{"formula": "TaMn2Fe6", "sg": "No. 44", "xc": "r²SCAN", "crystal density [g/cm^3]": 8.91, "cohesive energy Ec [eV per atom]": 4.73, "electronic DOS g(EF) [per eV per atom]": 0.59}
{"formula": "MnFe2Pd", "sg": "No. 123", "xc": "r²SCAN", "crystal density [g/cm^3]": 8.52, "decomposition energy (negative if stable) [meV atom⁻¹]": 98, "cohesive energy Ec [eV per atom]": 4.34, "electronic DOS g(EF) [per eV per atom]": 0.52}
{"formula": "Bi2Mg10Te7", "sg": "C2", "xc": "r2SCAN+rVV10", "crystal density [g/cm^3]": 4.13, "decomposition energy (negative if stable) [meV atom⁻¹]": 36, "cohesive energy Ec [eV per atom]": 2.95}
{"formula": "CaAgCu2Co2Ge2O12", "sg": "No. 48", "xc": "r²SCAN", "crystal density [g/cm^3]": 6.44, "decomposition energy (negative if stable) [meV atom⁻¹]": 69, "cohesive energy Ec [eV per atom]": 4.57}
{"formula": "SrScZrN3", "sg": "No. 186", "xc": "r²SCAN", "crystal density [g/cm^3]": 5.46, "decomposition energy (negative if stable) [meV atom⁻¹]": 53, "cohesive energy Ec [eV per atom]": 6.03}
{"formula": "Cd2Zn5Fe2S10", "sg": "No. 28", "xc": "r2SCAN+rVV10", "crystal density [g/cm^3]": 4.12, "decomposition energy (negative if stable) [meV atom⁻¹]": 64, "cohesive energy Ec [eV per atom]": 3.48}
{"formula": "Ca2Mg7Al3P9", "sg": "No. 173", "xc": "r²SCAN", "crystal density [g/cm^3]": 2.28, "decomposition energy (negative if stable) [meV atom⁻¹]": 116, "cohesive energy Ec [eV per atom]": 3.57}
{"formula": "TiGeO2", "sg": "No. 10", "xc": "r2SCAN+U", "crystal density [g/cm^3]": 4.37, "decomposition energy (negative if stable) [meV atom⁻¹]": 209, "electronic DOS g(EF) [per eV per atom]": 0.04}
{"formula": "MnCoAl", "sg": "P4mm", "xc": "r²SCAN", "crystal density [g/cm^3]": 6.37, "decomposition energy (negative if stable) [meV atom⁻¹]": 40, "cohesive energy Ec [eV per atom]": 4.20, "electronic DOS g(EF) [per eV per atom]": 0.35}
{"formula": "La3Au5Si2", "sg": "No. 8", "xc": "r²SCAN", "crystal density [g/cm^3]": 10.46, "decomposition energy (negative if stable) [meV atom⁻¹]": 25, "cohesive energy Ec [eV per atom]": 4.67, "electronic DOS g(EF) [per eV per atom]": 0.44}
{"formula": "MgInF5", "sg": "C2/c", "xc": "r²SCAN", "crystal density [g/cm^3]": 4.25, "decomposition energy (negative if stable) [meV atom⁻¹]": 21, "cohesive energy Ec [eV per atom]": 4.44}
{"formula": "Fe2VO5", "sg": "No. 15", "xc": "r2SCAN+U", "crystal density [g/cm^3]": 4.10, "decomposition energy (negative if stable) [meV atom⁻¹]": 50}
{"formula": "Ni4SbAs3", "sg": "Cmcm", "xc": "r²SCAN", "crystal density [g/cm^3]": 8.11, "decomposition energy (negative if stable) [meV atom⁻¹]": 24, "cohesive energy Ec [eV per atom]": 3.99, "electronic DOS g(EF) [per eV per atom]": 0.46}
{"formula": "Na3Os5Pb2", "sg": "No. 156", "xc": "r²SCAN", "crystal density [g/cm^3]": 10.98, "decomposition energy (negative if stable) [meV atom⁻¹]": 87, "cohesive energy Ec [eV per atom]": 4.99, "electronic DOS g(EF) [per eV per atom]": 0.52}
{"formula": "Nd2TiVO6", "sg": "No. 14", "xc": "r²SCAN", "crystal density [g/cm^3]": 6.67, "decomposition energy (negative if stable) [meV atom⁻¹]": -32}
{"formula": "ordered MgTe0.8S0.2", "sg": "No. 119", "xc": "r2SCAN+rVV10", "crystal density [g/cm^3]": 3.57, "decomposition energy (negative if stable) [meV atom⁻¹]": 38, "cohesive energy Ec [eV per atom]": 3.34}
{"formula": "Y2Ti3B2", "sg": "No. 13", "xc": "r²SCAN", "crystal density [g/cm^3]": 4.38, "decomposition energy (negative if stable) [meV atom⁻¹]": 120, "cohesive energy Ec [eV per atom]": 5.34, "electronic DOS g(EF) [per eV per atom]": 0.70}
{"formula": "Ta5Re2Os8Al5", "sg": "No. 87", "xc": "r²SCAN", "crystal density [g/cm^3]": 16.34, "decomposition energy (negative if stable) [meV atom⁻¹]": 36, "cohesive energy Ec [eV per atom]": 7.47, "electronic DOS g(EF) [per eV per atom]": 0.29}
{"formula": "Zn2N", "sg": "No. 164", "xc": "r²SCAN", "crystal density [g/cm^3]": 6.30, "decomposition energy (negative if stable) [meV atom⁻¹]": 38, "cohesive energy Ec [eV per atom]": 2.56, "electronic DOS g(EF) [per eV per atom]": 0.07}
{"formula": "NiGa2Sb3", "sg": "No. 156", "xc": "r2SCAN+rVV10", "crystal density [g/cm^3]": 6.78, "decomposition energy (negative if stable) [meV atom⁻¹]": 71, "cohesive energy Ec [eV per atom]": 3.39, "electronic DOS g(EF) [per eV per atom]": 0.25}
{"formula": "ZnZrN", "sg": "No. 156", "xc": "r²SCAN", "crystal density [g/cm^3]": 6.24, "decomposition energy (negative if stable) [meV atom⁻¹]": 631, "cohesive energy Ec [eV per atom]": 4.65, "electronic DOS g(EF) [per eV per atom]": 0.38}
{"formula": "Zr3TaRe6Zn2", "sg": "P3m1", "xc": "r²SCAN", "crystal density [g/cm^3]": 14.11, "decomposition energy (negative if stable) [meV atom⁻¹]": 68, "cohesive energy Ec [eV per atom]": 6.43, "electronic DOS g(EF) [per eV per atom]": 0.40}
{"formula": "Fe3ZnAl4", "sg": "No. 229", "xc": "PBEsol", "crystal density [g/cm^3]": 5.90, "decomposition energy (negative if stable) [meV atom⁻¹]": 57, "electronic DOS g(EF) [per eV per atom]": 0.66}
{"formula": "LiMnP", "sg": "No. 189", "xc": "r²SCAN", "crystal density [g/cm^3]": 3.60, "decomposition energy (negative if stable) [meV atom⁻¹]": 163, "cohesive energy Ec [eV per atom]": 3.34, "lab value": "LiMnP (LiMnP type, P4/nmm): density 3.05 g/cm³ (measured density)"}
{"formula": "Fe3OsO7", "sg": "No. 2", "xc": "r2SCAN+U", "crystal density [g/cm^3]": 6.69, "decomposition energy (negative if stable) [meV atom⁻¹]": 33}
{"formula": "Pt3AlO2", "sg": "No. 166", "xc": "r²SCAN", "crystal density [g/cm^3]": 14.67, "cohesive energy Ec [eV per atom]": 5.69, "electronic DOS g(EF) [per eV per atom]": 0.717}
{"formula": "Cu2Zn2O3", "sg": "No. 29", "xc": "r²SCAN", "crystal density [g/cm^3]": 6.04, "decomposition energy (negative if stable) [meV atom⁻¹]": 48, "cohesive energy Ec [eV per atom]": 3.86, "electronic DOS g(EF) [per eV per atom]": 0.03}
{"formula": "MoAuAsS", "sg": "No. 160", "xc": "r2SCAN+rVV10", "crystal density [g/cm^3]": 9.43, "decomposition energy (negative if stable) [meV atom⁻¹]": 206, "cohesive energy Ec [eV per atom]": 4.26}
{"formula": "Sc2Ge", "sg": "I4/mmm", "xc": "r²SCAN", "crystal density [g/cm^3]": 4.34, "cohesive energy Ec [eV per atom]": 4.74, "electronic DOS g(EF) [per eV per atom]": 0.722}
{"formula": "Sr5CoP4", "sg": "No. 115", "xc": "r²SCAN", "crystal density [g/cm^3]": 3.75, "decomposition energy (negative if stable) [meV atom⁻¹]": 183, "cohesive energy Ec [eV per atom]": 3.70}
{"formula": "CsRb3MgCr3Cl12", "sg": "R-3", "xc": "r2SCAN+rVV10", "crystal density [g/cm^3]": 3.34, "decomposition energy (negative if stable) [meV atom⁻¹]": 13, "cohesive energy Ec [eV per atom]": 3.57}
{"formula": "WMn4B2", "sg": "No. 65", "xc": "r²SCAN", "crystal density [g/cm^3]": 9.46, "decomposition energy (negative if stable) [meV atom⁻¹]": 134, "cohesive energy Ec [eV per atom]": 4.91, "electronic DOS g(EF) [per eV per atom]": 0.44}